1. Si(100)-(2×1), with one F on each dimer atom, one impact of a neutral 5 eV F atom, incident along the normal, on a line that passes 1.31 Å from Si 2.5 Å below the top and 0.63 Å from Si 3.9 Å below the top, slab at 0 K, depths below the host's highest atom, negative above it: r2SCAN molecular dynamics (remark: one trajectory, not a mean) kinetic energy of the projectile (at 1.2 fs) 5.24 eV, kinetic energy of the projectile (at 9.9 fs) 5.26 eV, kinetic energy of the projectile (at 18.5 fs) 5.28 eV, kinetic energy of the projectile (at 27 fs) 5.40 eV, kinetic energy of the projectile (at 35.4 fs) 5.92 eV, kinetic energy of the projectile (at 43.3 fs) 6.83 eV